At the r²SCAN level, Ge_Si at the C-core 90° Shockley partial in the basal plane of hexagonal SiC (P6<sub>3</sub>mc) (4H polytype, Burgers vector 1/3⟨1-100⟩, line along ⟨11-20⟩, glide plane (0001), core structure: glide set, with the single-period reconstruction, one defect per 12.3 Å of line) shows a d<sub>NN</sub>(Ge) at the dislocation core, q = 0 of 1.95 Å, a Löwdin charge on Ge at the dislocation core in charge state 0 of 0.87 e, a lowest-energy site to core center distance (q = 0) of 3.1 Å and a percentage excess in Voronoi volume, in the pristine core, at its preferred site in charge state 0 of 6.3 %.